{"formula": "Y2Zn3", "sg": "Immm", "xc": "r2SCAN", "lightness (L*)": 81, "a*": 2, "color parameter b*": 14, "chroma C*": 14}
{"formula": "strontium", "sg": "P63/mmc", "xc": "r2SCAN", "lightness (L*)": 84, "a*": 1, "color parameter b*": 3, "chroma C*": 3}
{"formula": "La3RhPt2In3", "sg": "P-62m", "xc": "r2SCAN", "lightness (L*)": 75, "a*": 6, "color parameter b*": 3, "chroma C*": 7}
{"formula": "Mg2NiIn2", "sg": "Ibam", "xc": "r2SCAN", "lightness (L*)": 83, "a*": 3, "color parameter b*": -3, "chroma C*": 4}
{"formula": "La2Pt2Zn3", "sg": "C2/m", "xc": "r2SCAN", "lightness (L*)": 79, "a*": 0.00, "color parameter b*": 5, "chroma C*": 5}
{"formula": "Y3SiS2", "sg": "P-3m1", "xc": "r2SCAN", "lightness (L*)": 65, "a*": 3, "color parameter b*": 6, "chroma C*": 7}
{"formula": "ZrAgAu6", "sg": "C2/m", "xc": "r2SCAN", "lightness (L*)": 78, "a*": 0.00, "color parameter b*": -2, "chroma C*": 2}
{"formula": "Heusler Cu2ZrAl", "sg": "Fm-3m", "xc": "r2SCAN", "lightness (L*)": 73, "a*": 4, "color parameter b*": 9, "chroma C*": 10}
{"formula": "Sc8CN3S4", "sg": "R-3m", "xc": "r2SCAN", "lightness (L*)": 54, "a*": -8, "color parameter b*": -8, "chroma C*": 12}
{"formula": "ZrV2B4", "sg": "Immm", "xc": "r2SCAN", "lightness (L*)": 77, "a*": 0.00, "color parameter b*": 4, "chroma C*": 4}
{"formula": "HoMgSn", "sg": "I4/mmm", "xc": "r2SCAN", "lightness (L*)": 74, "a*": -2, "color parameter b*": 2, "chroma C*": 3}
{"formula": "Au3Ga2Al", "sg": "Pmmn", "xc": "r2SCAN", "lightness (L*)": 86, "a*": -1, "color parameter b*": -2, "chroma C*": 2}